Computed values

Task: estimate the HSE12s result for Ti3Nb2C2N3 (I4/mmm).
Answer: calculated band gap 0.00 eV